Computed values

Q: What does one-shot HSE06 on r²SCAN+rVV10 orbitals and geometries give for an unsupported (112) nanosheet comprising 7 cationic layers of t-HfO2 (P42/nmc) (bare slab, Miller indices for a 3.6 × 3.6 × 5.2 Å cell) (remark: not checked against measurements; the film left that phase as it relaxed, and what it became depends on the search)?
A: The surface excess energy per unit area relative to the parent crystal, averaged over both sides is 1.517 J/m^2 and the E − E(bulk monoclinic P21/c) is 647.3 meV per cation.